First-principles data

Formula, Symmetry, Theory, Imaginary part of the interband dielectric function at 3 eV, Imaginary part of the interband dielectric function at 5 eV
cubic Pa₇Te, "Fm-3m, #225", r2SCAN meta-GGA, 18, 12
tetragonal RhRuTiZn, "P4mm, #99", r2SCAN meta-GGA, 22, 11
monoclinic Mo₇W₅, "C2/m, #12", r2SCAN meta-GGA, 25, 26
orthorhombic AlBaGe₃, "Fmm2, #42", r2SCAN meta-GGA, 21, 6.3